First-principles data

MACE-MPA-0 (machine-learned potential) predicts that Nb3CoRu2Si3 in Amm2 has an isotropic shear modulus μ (Hill approximation) of 92.11 GPa, a Hill-averaged Young's modulus of 241.2 GPa, a largest normal-mode wavenumber at the simulation cell's Brillouin-zone center of 408.4 cm⁻¹, a Voigt-Reuss-Hill Poisson ratio ν_VRH of 0.310, a polycrystalline longitudinal elastic wave velocity v_l of 6.446 km s⁻¹ and a transverse acoustic velocity v_T in polycrystalline form of 3.385 km s⁻¹.

PET-OMat-S (machine-learned potential) gives MnCuFeGe3 in Imma an isotropic shear modulus μ (Hill approximation) of 67.55 GPa, a Hill-averaged Young's modulus of 170.1 GPa, a largest normal-mode wavenumber at the simulation cell's Brillouin-zone center of 330.2 cm⁻¹, a mixing enthalpy with respect to Cmmm Mn2FeGe3 and Cmmm Cu2FeGe3 of 10.61 meV/atom, a Voigt-Reuss-Hill Poisson ratio ν_VRH of 0.259 and a polycrystalline longitudinal elastic wave velocity v_l of 5.349 km s⁻¹.

MACE-MPA-0 (machine-learned potential) gives CuInSn in P42/mmc an isotropic shear modulus μ (Hill approximation) of 16.11 GPa, a Hill-averaged Young's modulus of 44.18 GPa, an elastic constant C11 of 75.94 GPa, an elastic constant C12 of 50.13 GPa, an elastic constant C13 of 42.51 GPa and an elastic constant C33 of 90.69 GPa.

PBEsol gives SrCrMn2F8 in Cmmm (remark: not the ground state) an isotropic shear modulus μ (Hill approximation) of 19.92 GPa, a Hill-averaged Young's modulus of 54.59 GPa, a largest on-site spin moment of 4.328 μ_B, a Voigt-Reuss-Hill Poisson ratio ν_VRH of 0.370, a polycrystalline longitudinal elastic wave velocity v_l of 5.030 km s⁻¹ and a transverse acoustic velocity v_T in polycrystalline form of 2.281 km s⁻¹.

MACE-MPA-0 (machine-learned potential) predicts that BaHfSe3 in Cmcm has an isotropic shear modulus μ (Hill approximation) of 21.28 GPa, a Hill-averaged Young's modulus of 54.32 GPa, a Voigt-Reuss-Hill Poisson ratio ν_VRH of 0.276, a polycrystalline longitudinal elastic wave velocity v_l of 3.357 km s⁻¹, a transverse acoustic velocity v_T in polycrystalline form of 1.867 km s⁻¹ and a Debye temperature derived from elastic moduli of 199.1 K.

SevenNet-l3i5 (machine-learned potential) gives CsRbHCl in R3m an isotropic shear modulus μ (Hill approximation) of 6.29 GPa, a Hill-averaged Young's modulus of 12.94 GPa, an elastic constant C11 of 15.97 GPa, an elastic constant C12 of 2.87 GPa, an elastic constant C13 of -0.12 GPa and an elastic constant C33 of 7.64 GPa.

PET-OMat-S (machine-learned potential) predicts that Ga3PAs2 in Pm has an isotropic shear modulus μ (Hill approximation) of 41.41 GPa, a Hill-averaged Young's modulus of 102.1 GPa, a Voigt-Reuss-Hill Poisson ratio ν_VRH of 0.233, a hardness (Vickers, empirical estimate) of 6.253 GPa, a polycrystalline longitudinal elastic wave velocity v_l of 5.010 km s⁻¹ and a transverse acoustic velocity v_T in polycrystalline form of 2.957 km s⁻¹.

r²SCAN predicts that Au4SiO4 in P42/n has an isotropic shear modulus μ (Hill approximation) of 15.41 GPa, a Hill-averaged Young's modulus of 43.74 GPa, an elastic constant C11 of 101.0 GPa, an elastic constant C12 of 74.98 GPa, an elastic constant C13 of 98.40 GPa and an elastic constant C33 of 132.1 GPa.

PET-MAD-S 1.6 (machine-learned potential) predicts that Pd4Cu3In2 in C2/m has an isotropic shear modulus μ (Hill approximation) of 37.05 GPa, a Hill-averaged Young's modulus of 101.2 GPa, a largest normal-mode wavenumber at the simulation cell's Brillouin-zone center of 198.5 cm⁻¹, a Voigt-Reuss-Hill Poisson ratio ν_VRH of 0.366, a polycrystalline longitudinal elastic wave velocity v_l of 4.087 km s⁻¹ and a transverse acoustic velocity v_T in polycrystalline form of 1.880 km s⁻¹.

PET-OMAD-S+D3(BJ) (machine-learned potential) predicts that In5Ga3Te2Se6 in Cm has an isotropic shear modulus μ (Hill approximation) of 17.59 GPa, a Hill-averaged Young's modulus of 44.93 GPa and a Voigt-Reuss-Hill Poisson ratio ν_VRH of 0.277.

MACE-MPA-0 (machine-learned potential) predicts that Ni2Ge3O8 in C2/m has an isotropic shear modulus μ (Hill approximation) of 62.11 GPa, a Hill-averaged Young's modulus of 161.9 GPa, a Voigt-Reuss-Hill Poisson ratio ν_VRH of 0.303, a polycrystalline longitudinal elastic wave velocity v_l of 6.296 km s⁻¹, a transverse acoustic velocity v_T in polycrystalline form of 3.345 km s⁻¹ and a Debye temperature derived from elastic moduli of 505.6 K.

MACE-MPA-0 (machine-learned potential) gives Ni7PdCu2Ag2 in P1 an isotropic shear modulus μ (Hill approximation) of 56.32 GPa, a Hill-averaged Young's modulus of 150.0 GPa, a largest normal-mode wavenumber at the simulation cell's Brillouin-zone center of 237.7 cm⁻¹, a mixing enthalpy with respect to C2/m Pd4CuAg and C2/m Ni4CuAg of 10.58 meV/atom, a Voigt-Reuss-Hill Poisson ratio ν_VRH of 0.332 and a polycrystalline longitudinal elastic wave velocity v_l of 4.875 km s⁻¹.

PET-OMat-S (machine-learned potential) predicts that CeNiSi4 in Cmcm has an isotropic shear modulus μ (Hill approximation) of 45.35 GPa, a Hill-averaged Young's modulus of 119.2 GPa, a largest normal-mode wavenumber at the simulation cell's Brillouin-zone center of 399.0 cm⁻¹, a Voigt-Reuss-Hill Poisson ratio ν_VRH of 0.314, a polycrystalline longitudinal elastic wave velocity v_l of 5.619 km s⁻¹ and a transverse acoustic velocity v_T in polycrystalline form of 2.926 km s⁻¹.

EAM (force field) gives Ta3W3Mo2 in Immm an isotropic shear modulus μ (Hill approximation) of 109.4 GPa, a Hill-averaged Young's modulus of 286.5 GPa, a Voigt-Reuss-Hill Poisson ratio ν_VRH of 0.310, a polycrystalline longitudinal elastic wave velocity v_l of 4.951 km s⁻¹, a transverse acoustic velocity v_T in polycrystalline form of 2.600 km s⁻¹ and a Debye temperature derived from elastic moduli of 340.0 K.

SevenNet-0 (machine-learned potential) gives ScTaCo2Bi2 in Pmn21 an isotropic shear modulus μ (Hill approximation) of 32.39 GPa, a Hill-averaged Young's modulus of 88.86 GPa, a Voigt-Reuss-Hill Poisson ratio ν_VRH of 0.372, a polycrystalline longitudinal elastic wave velocity v_l of 3.837 km s⁻¹, a transverse acoustic velocity v_T in polycrystalline form of 1.733 km s⁻¹ and a Debye temperature derived from elastic moduli of 216.0 K.

MACE-MPA-0 (machine-learned potential) gives KLi2As in Pmmn an isotropic shear modulus μ (Hill approximation) of 13.25 GPa, a Hill-averaged Young's modulus of 33.46 GPa, a Voigt-Reuss-Hill Poisson ratio ν_VRH of 0.263, a polycrystalline longitudinal elastic wave velocity v_l of 4.307 km s⁻¹, a transverse acoustic velocity v_T in polycrystalline form of 2.443 km s⁻¹ and a Debye temperature derived from elastic moduli of 280.7 K.